According to r2SCAN+rVV10, the reaction Ru(tmm)(CO)3 → Ru(tmm)(CO)2* + CO (Ru(tmm)(CO)3 = tricarbonyl(trimethylenemethane)ruthenium) on a-Ta2O5 with a surface OH coverage of 4.7 per nm² (1.27 nm² of surface per supercell) (remark: not checked against measurements; one patch of a glass that a learned potential made; the slab has a lower form) has an energy of the adsorbed products relative to the separated reactants of 0.12 eV, a reaction energy from the separated reactants to the separated products of 0.40 eV and an E_des of the gaseous product of 0.27 eV. According to LAK ΔSCF on r2SCAN geometries, a random atom in Ga-Zn-O in the amorphous phase (Ga:Zn at. ratio 1:5) (non-defective) (remark: not checked against measurements; a learned potential made the glass) has a mean shift in Ga 2p core-electron binding energy (ΔCEBE) across 4 sites, measured from the gallium average in the defect-free film of -0.08 eV, a XPS binding-energy shift of Ga 2p from the gallium average in the defect-free film (lowest value among 4 sites) of -0.30 eV, a ΔBE(Ga 2p) relative to the Ga mean in the defect-free film (max of 4 sites) of 0.10 eV, a 1σ spread of the Ga 2p core-level binding-energy shift over 4 sites of 0.20 eV, a mean shift in O 1s core-electron binding energy (ΔCEBE) across 16 sites, measured from the oxygen average in the defect-free film of 0.14 eV and a XPS binding-energy shift of O 1s from the oxygen average in the defect-free film (lowest value among 16 sites) of -0.29 eV. According to ωB97X-D3(BJ), gaseous BMe2(SMe)⁺ (doublet, cation of: (methanethiolato)dimethylborane) has a Hirshfeld charge q(B) of 0.23 e, a net charge on each methyl ligand from Hirshfeld population analysis of 0.07 e, a Hirshfeld charge on the methanethiolato ligand of 0.63 e, a B Hirshfeld spin population of 0.03, a Hirshfeld spin on each CH₃ ligand of 0.03 and a Hirshfeld spin population on the methanethiolato ligand of 0.91. According to LAK on r2SCAN geometries, an O atom (bonded to 2 In and 1 Ga; to 2 In, 1 Ga and 1 Zn without the defect; 3.30 Å from the defect) at an O vacancy holding one H (charge -1; as H on metal; the missing O was bonded to 2 In and 1 Ga; nearest metals In at 1.6 Å, In at 2.0 Å, In at 2.9 Å, In at 3.5 Å and Ga at 3.5 Å) in amorphous InGaZnO4 of low density (5.24 g/cm³) (remark: such values missed their lab check; a learned potential made the glass; metals trap two of the electrons, and in HSE06 such forms are almost never as stable as charge +1) has a ¹⁷O quadrupolar coupling constant C_Q of 2.58 MHz.